Calculated properties

At the r²SCAN level, the (110) surface of PaYO₄ (I4₁/amd, No. 141) (film 7.5 angstroms in thickness) shows a surface energy of 1.36 J/m². According to GGA-PBEsol, a neutral zinc monovacancy (V_Zn) (site 4 of 4) in Zn₂MgO₃ (P3m1, No. 156) (36-site supercell) (remark: doubtful: the moment doesn't fit the electron count, so bands are partly filled on this k-mesh) has a net spin moment of the cell of 1.279 μB and a largest spin moment on one atom of 0.251 μB. At the r²SCAN level, AlWNbC (P6̄m2, No. 187) shows a density of states within about 0.4 eV of the Fermi level of 0.419 states/eV per atom. At the GGA-PBE level, the (112̄0) surface of Cu₂Ni₃Co₂ (R3m, No. 160) (film 3.7 angstroms in thickness) shows a mean distance to the nearest neighbour of 2.373 Å, a distance between the film's outermost nuclei of 2.490 Å and a shortest distance between two atoms of 2.208 Å. According to CHGNet 0.3.0 (machine-learned potential), the (100) surface of FeCeSi (P4/nmm, No. 129) (film 8.0 angstroms in thickness) has a surface energy of 0.86 J/m². According to PW91, a neutral selenium monovacancy (V_Se) in HgCd₂SeTe₂ (P3m1, No. 156) (24-site supercell) has a theoretical widest gap near the Fermi level of 0.591 eV and a theoretical gap between filled and empty levels of 0.591 eV. According to PBE0+D3(BJ), a two-dimensional structure of ordered Hf₀.₅Zr₀.₅S₂ (P2/m, No. 10) (1-layer) has a theoretical band gap of 2.59 eV. At the GGA-PBEsol level, a (010)-oriented film of ordered PtGe₀.₅Si₀.₅ (slab thickness of about 12 Å, indexed in the ordered cell, Ge atoms nearest the surface replaced with Pb) shows a density of states within about 0.2 eV of the Fermi level of 0.425 states/eV per atom.